With r2SCAN+SOC, we obtain for tetragonal Ga2Th in I41/amd (remark: The undoped crystal's own electrons and holes change the coefficient by 10 μV/K or more up to 10²⁰ per cm³ at 300 K, up to 10²⁰ at 600 K and up to 10²¹ at 900 K, and the second set's often at heavier doping and lower temperature too. Those values hang on the overlap, and on giving electrons and holes the same relaxation time. r2SCAN can close a real gap. HSE06 gives these bands no gap) an intrinsic carrier density at 300 K of 7.5e+19 cm⁻³, an intrinsic carrier density at 600 K of 1.9e+20 cm⁻³ and an intrinsic carrier density at 900 K of 3.5e+20 cm⁻³.
Calculations on rhombohedral AsBi3Te6 in R3m with r2SCAN+SOC (remark: The undoped crystal's own electrons and holes change the coefficient by 10 μV/K or more up to 10¹⁹ per cm³ at 300 K, up to 10²⁰ at 600 K and up to 10²⁰ at 900 K, and the second set's often at heavier doping and lower temperature too. Those values, of which some even have their sign reversed, hang on the gap, and on giving electrons and holes the same relaxation time. r2SCAN usually makes a gap too narrow. HSE06 gives these bands a gap of 0.07 eV) yield an intrinsic carrier density at 300 K of 2.6e+18 cm⁻³, an intrinsic carrier density at 600 K of 1.5e+19 cm⁻³ and an intrinsic carrier density at 900 K of 4.2e+19 cm⁻³.
With HSE06+SOC, we obtain for BiSb3Te6 in R-3m an intrinsic carrier density at 300 K of 3.9e+17 cm⁻³, an intrinsic carrier density at 600 K of 6.3e+18 cm⁻³ and an intrinsic carrier density at 900 K of 2.2e+19 cm⁻³.
With HSE06+SOC, we obtain for trigonal As4SnTe7 in P-3m1 an intrinsic carrier density at 300 K of 5.9e+17 cm⁻³, an intrinsic carrier density at 600 K of 8e+18 cm⁻³ and an intrinsic carrier density at 900 K of 2.9e+19 cm⁻³.
With HSE06+SOC, we obtain for orthorhombic AsMgPSn in I212121 an intrinsic carrier density at 900 K of 6.5e+14 cm⁻³.
Calculations on kesterite AgCuSe4SnZn with r2SCAN+SOC (remark: The undoped crystal's own electrons and holes change the coefficient by 10 μV/K or more up to 10¹⁸ per cm³ at 300 K, up to 10¹⁹ at 600 K and up to 10²⁰ at 900 K, and the second set's often at heavier doping and lower temperature too. Those values, of which some even have their sign reversed, hang on the gap, and on giving electrons and holes the same relaxation time. r2SCAN usually makes a gap too narrow. HSE06 gives these bands a gap of 0.75 eV) yield an intrinsic carrier density at 300 K of 2.3e+17 cm⁻³, an intrinsic carrier density at 600 K of 2.5e+18 cm⁻³ and an intrinsic carrier density at 900 K of 1e+19 cm⁻³.
With r2SCAN+SOC, we obtain for rhombohedral AuBa2N in R-3m (remark: The undoped crystal's own electrons and holes change the coefficient by 10 μV/K or more up to 10¹⁸ per cm³ at 600 K and up to 10¹⁹ at 900 K, and the second set's often at heavier doping and lower temperature too. Those values, of which some even have their sign reversed, hang on the gap, and on giving electrons and holes the same relaxation time. r2SCAN usually makes a gap too narrow. HSE06 gives these bands a gap of 0.93 eV) an intrinsic carrier density at 600 K of 2.5e+17 cm⁻³ and an intrinsic carrier density at 900 K of 4.2e+18 cm⁻³.
With HSE06+SOC, we obtain for Sr2AlSiP in P21/m an intrinsic carrier density at 600 K of 5.8e+16 cm⁻³ and an intrinsic carrier density at 900 K of 1.3e+18 cm⁻³.
With r2SCAN+SOC, we obtain for hexagonal tungsten(IV) selenide in P-6m2 (remark: The undoped crystal's own electrons and holes change the coefficient by 10 μV/K or more up to 10¹⁸ per cm³ at 900 K, and the second set's often at heavier doping and lower temperature too. Those values hang on the gap, and on giving electrons and holes the same relaxation time. r2SCAN usually makes a gap too narrow. HSE06 gives these bands a gap of 1.46 eV) an intrinsic carrier density at 600 K of 2e+15 cm⁻³ and an intrinsic carrier density at 900 K of 1.7e+17 cm⁻³.
Calculations on SrZn2P2 in P-3m1 with HSE06+SOC yield an intrinsic carrier density at 900 K of 1.1e+16 cm⁻³.
With r2SCAN+SOC, we obtain for orthorhombic Cu2Se4SiSr in I222 (remark: The undoped crystal's own electrons and holes change the coefficient by 10 μV/K or more up to 10¹⁸ per cm³ at 900 K, and the second set's often at heavier doping and lower temperature too. Those values hang on the gap, and on giving electrons and holes the same relaxation time. r2SCAN usually makes a gap too narrow. HSE06 gives these bands a gap of 1.31 eV) an intrinsic carrier density at 300 K of 2.2e+13 cm⁻³, an intrinsic carrier density at 600 K of 3.7e+16 cm⁻³ and an intrinsic carrier density at 900 K of 5.9e+17 cm⁻³.
Calculations on monoclinic OSb2Te2 in C2/m with r2SCAN+SOC (remark: The undoped crystal's own electrons and holes change the coefficient by 10 μV/K or more up to 10¹⁹ per cm³ at 300 K, up to 10²⁰ at 600 K and up to 10²⁰ at 900 K, and the second set's often at heavier doping and lower temperature too. Those values, of which some even have their sign reversed, hang on the gap, and on giving electrons and holes the same relaxation time. r2SCAN usually makes a gap too narrow. HSE06 gives these bands a gap of 0.35 eV) yield an intrinsic carrier density at 300 K of 1.4e+18 cm⁻³, an intrinsic carrier density at 600 K of 2.3e+19 cm⁻³ and an intrinsic carrier density at 900 K of 7.1e+19 cm⁻³.
With HSE06+SOC, we obtain for monoclinic Cu2Te3Ti in C2/m an intrinsic carrier density at 300 K of 5.5e+16 cm⁻³, an intrinsic carrier density at 600 K of 3.6e+18 cm⁻³ and an intrinsic carrier density at 900 K of 2e+19 cm⁻³.
Calculations on rhombohedral bismuth trisulfide in R-3c with HSE06+SOC yield an intrinsic carrier density at 600 K of 2.4e+16 cm⁻³ and an intrinsic carrier density at 900 K of 6.7e+17 cm⁻³.
With r2SCAN+SOC, we obtain for monoclinic silver antimony disulfide in C2/c an intrinsic carrier density at 900 K of 1.9e+16 cm⁻³.
Calculations on triclinic BaFSbSe2 in P-1 with r2SCAN+SOC (remark: The undoped crystal's own electrons and holes change the coefficient by 10 μV/K or more up to 10¹⁸ per cm³ at 900 K, and the second set's often at heavier doping and lower temperature too. Those values hang on the gap, and on giving electrons and holes the same relaxation time. r2SCAN usually makes a gap too narrow. HSE06 gives these bands a gap of 1.78 eV) yield an intrinsic carrier density at 900 K of 7.2e+16 cm⁻³.
With r2SCAN+SOC, we obtain for cinnabar (HgS) in P3221 an intrinsic carrier density at 900 K of 5.1e+15 cm⁻³.
Calculations on AsSe2 in C2/m with r2SCAN+SOC (remark: The undoped crystal's own electrons and holes change the coefficient by 10 μV/K or more up to 10¹⁹ per cm³ at 900 K, and the second set's often at heavier doping and lower temperature too. Those values hang on the gap, and on giving electrons and holes the same relaxation time. r2SCAN usually makes a gap too narrow. HSE06 gives these bands a gap of 1.06 eV) yield an intrinsic carrier density at 600 K of 6.7e+16 cm⁻³ and an intrinsic carrier density at 900 K of 1.5e+18 cm⁻³.
With r2SCAN+SOC, we obtain for monoclinic CaTe4Y2 in P2/m (remark: The undoped crystal's own electrons and holes change the coefficient by 10 μV/K or more up to 10¹⁹ per cm³ at 900 K, and the second set's often at heavier doping and lower temperature too. Those values hang on the gap, and on giving electrons and holes the same relaxation time. r2SCAN usually makes a gap too narrow. HSE06 gives these bands a gap of 0.90 eV) an intrinsic carrier density at 300 K of 4.7e+13 cm⁻³, an intrinsic carrier density at 600 K of 7.1e+16 cm⁻³ and an intrinsic carrier density at 900 K of 1.2e+18 cm⁻³.
With HSE06+SOC, we obtain for orthorhombic BaMgSb2Sr in Cmc21 an intrinsic carrier density at 600 K of 5e+15 cm⁻³ and an intrinsic carrier density at 900 K of 1.7e+17 cm⁻³.
Calculations on L12 Pd3Sn with r2SCAN+SOC (remark: The undoped crystal's own electrons and holes change the coefficient by 10 μV/K or more up to 10²¹ per cm³ at 300 K, up to 10²¹ at 600 K and up to 10²¹ at 900 K, and the second set's often at heavier doping and lower temperature too. Those values hang on the overlap, and on giving electrons and holes the same relaxation time) yield an intrinsic carrier density at 300 K of 6.1e+20 cm⁻³, an intrinsic carrier density at 600 K of 7e+20 cm⁻³ and an intrinsic carrier density at 900 K of 8.4e+20 cm⁻³.
With HSE06+SOC, we obtain for trigonal BiMg2SbSr in P3m1 an intrinsic carrier density at 600 K of 9e+15 cm⁻³ and an intrinsic carrier density at 900 K of 3e+17 cm⁻³.
Calculations on famatinite Cu3S4Sb with r2SCAN+SOC (remark: The undoped crystal's own electrons and holes change the coefficient by 10 μV/K or more up to 10²¹ per cm³ at 300 K, up to 10²¹ at 600 K and up to 10²¹ at 900 K, and the second set's often at heavier doping and lower temperature too. Those values hang on the overlap, and on giving electrons and holes the same relaxation time. r2SCAN can close a real gap. HSE06 gives these bands a gap of 0.43 eV) yield an intrinsic carrier density at 300 K of 2.1e+20 cm⁻³, an intrinsic carrier density at 600 K of 3e+20 cm⁻³ and an intrinsic carrier density at 900 K of 4.3e+20 cm⁻³.
Calculations on monoclinic Bi3S6Sc in P21/m with r2SCAN+SOC (remark: The undoped crystal's own electrons and holes change the coefficient by 10 μV/K or more up to 10¹⁹ per cm³ at 900 K, and the second set's often at heavier doping and lower temperature too. Those values hang on the gap, and on giving electrons and holes the same relaxation time. r2SCAN usually makes a gap too narrow. HSE06 gives these bands a gap of 1.07 eV) yield an intrinsic carrier density at 600 K of 5.4e+16 cm⁻³ and an intrinsic carrier density at 900 K of 1.4e+18 cm⁻³.